Simulation summary

[DFT-PBEsol] CaCd2Zn2Te5 [R3m]: hole eff. mass (directional harmonic avg.) = 0.357 m0
[vdW-DF-C09] RbLiCdO2 [C2/m] (remark: doubtful): hole eff. mass (directional harmonic avg.) = 2.179 m0
[HSE06+D3(BJ)] VIn3O4Cl4 [Fmm2] (remark: doubtful): hole eff. mass (directional harmonic avg.) = 3.053 m0
[DFT-r2SCAN] Ba2Mg2P2O [P6_3/mmc]: hole eff. mass (directional harmonic avg.) = 0.648 m0
[DFT-r2SCAN] NbGaBr6 [R-3] (remark: doubtful): hole eff. mass (directional harmonic avg.) = 1.311 m0
[DFT-PBEsol] BeZn2S3 [P3m1]: hole eff. mass (directional harmonic avg.) = 0.432 m0, Voigt–Reuss–Hill shear modulus = 40.17 GPa, Young's modulus (Voigt–Reuss–Hill average) = 104.0 GPa, elastic constant C11 = 141.3 GPa, elastic constant C12 = 55.70 GPa
[optB86b-vdW] ordered SiS0.5Te1.5 [Cm]: hole eff. mass (directional harmonic avg.) = 1.382 m0
[DFT (LDA)] B7P2As3Sb2 [R3m]: hole eff. mass (directional harmonic avg.) = 0.312 m0
[DFT (LDA)] KNaCdS2 [I-4m2]: hole eff. mass (directional harmonic avg.) = 0.485 m0, Voigt–Reuss–Hill shear modulus = 8.94 GPa, Young's modulus (Voigt–Reuss–Hill average) = 24.56 GPa, elastic constant C11 = 68.07 GPa, elastic constant C12 = 16.44 GPa
[DFT-HSE06] Bi3SbIn4O12 [Pm] (remark: doubtful): hole eff. mass (directional harmonic avg.) = 2.974 m0
[DFT-r2SCAN] RbKMg2Sb2 [P4mm] (remark: doubtful): hole eff. mass (directional harmonic avg.) = 0.540 m0
[DFT (LDA)] ordered Mg0.25Cd0.75S0.5Te0.5 [Amm2]: hole eff. mass (directional harmonic avg.) = 0.211 m0
[r²SCAN+D4] K4SiCN4 [C2/m] (remark: doubtful): hole eff. mass (directional harmonic avg.) = 3.840 m0
[DFT-r2SCAN] PtTeO4 [I-4] (remark: doubtful): hole eff. mass (directional harmonic avg.) = 3.124 m0
[rev-vdW-DF2] LuGeTe3 [P-31m]: hole eff. mass (directional harmonic avg.) = 0.244 m0, Voigt–Reuss–Hill shear modulus = 14.39 GPa, Young's modulus (Voigt–Reuss–Hill average) = 36.13 GPa, elastic constant C11 = 63.04 GPa, elastic constant C12 = 20.98 GPa
[PBEsol+D3(BJ)] ordered Mg0.25Zn0.75S0.5Te0.5 [Amm2]: hole eff. mass (directional harmonic avg.) = 0.323 m0, Voigt–Reuss–Hill shear modulus = 20.10 GPa, Young's modulus (Voigt–Reuss–Hill average) = 54.37 GPa, ν_VRH = 0.352, v_L (polycrystal) = 4.294 km s⁻¹
[DFT-PBEsol] ordered CaTe0.25Se0.75 [R-3m]: hole eff. mass (directional harmonic avg.) = 0.426 m0, Voigt–Reuss–Hill shear modulus = 32.09 GPa, Young's modulus (Voigt–Reuss–Hill average) = 78.95 GPa, elastic constant C11 = 88.90 GPa, elastic constant C12 = 24.93 GPa
[rev-vdW-DF2] Ba2Ag5BiSe2S4 [C2/m]: hole eff. mass (directional harmonic avg.) = 0.939 m0
[DFT-r2SCAN] Al4Sb3As [P-43m]: hole eff. mass (directional harmonic avg.) = 0.208 m0, ω_max(Γ) of the simulation cell = 357.1 cm⁻¹, ΔE_mix vs. F-43m AlAs and F-43m AlSb = 26.66 meV atom⁻¹
[DFT (LDA)] NaZnCl3 [R-3] (remark: doubtful): hole eff. mass (directional harmonic avg.) = 1.542 m0
[rVV10] TiSnPtS6 [R3]: hole eff. mass (directional harmonic avg.) = 0.954 m0
[r²SCAN+rVV10] ordered WSe1.25S0.25Te0.5 [Cm] (remark: doubtful): hole eff. mass (directional harmonic avg.) = 0.631 m0
[DFT-PBEsol] LiIrSe2 [P-3m1]: hole eff. mass (directional harmonic avg.) = 0.589 m0, Voigt–Reuss–Hill shear modulus = 40.63 GPa, Young's modulus (Voigt–Reuss–Hill average) = 101.4 GPa, elastic constant C11 = 173.3 GPa, elastic constant C12 = 58.29 GPa
[DFT-PBEsol] SrHgF4 [P4/mmm], superlattice with 1/1 periodicity (remark: doubtful): hole eff. mass (directional harmonic avg.) = 2.213 m0